DFT results

| Crystal | Symmetry | System | measured | Functional | Remark | Result |
|---|---|---|---|---|---|---|
| SrCaAuAg | #216 | - | - | HISS | - | density of states within about 0.2 eV of the Fermi energy 0.596 states/eV per atom; average electron speed at the Fermi level 7.351 10⁵ m/s |
| TlPtAsO6 | #149 | (11-20) surface, 10.2 Å thick film | - | SevenNet-l3i5 (machine-learned potential) | - | E_surf 1.0 J/m^2 |
| Li3TaO4 | I-43m | Zn substituting for Li, 1 in 12 | - | TASK | - | net spin magnetization integrated over the cell 1 μB; largest atomic spin magnetic moment 0.462 μB |
| Ag5SnSe6 | #12 | - | - | PET-OMat-S (machine-learned potential) | - | Hill shear modulus 10.07 GPa; E_VRH 28.17 GPa; Hill-averaged Poisson ratio 0.398; aggregate compressional wave velocity V_P 2.908 km s⁻¹; polycrystalline transverse sound velocity 1.197 km s⁻¹; Debye characteristic temperature from elastic data 143.3 K |
| TiMo2Si6 | C222 | - | - | r²SCAN | - | formation enthalpy -0.5 eV atom⁻¹ |
| Mg2Ge2SbAs3 | #5 | - | - | mBEEF | doubtful: it includes the strain energy of another functional's geometry | formation enthalpy -0.3 eV atom⁻¹ |
| SOD-ZnO | - | neutral O self-interstitial, 24 atoms per supercell | ZnO (phase not stated): band gap = 3.4 eV (intrinsic, undoped) | DD-r²SCANH | - | computed largest gap near E_F 3.614 eV; computed gap between the highest occupied and lowest unoccupied levels 3.614 eV |
| LaVO4 | #125 | (100) surface, 5.7 Å thick film | - | HISS | - | electron affinity χ 3.1 eV |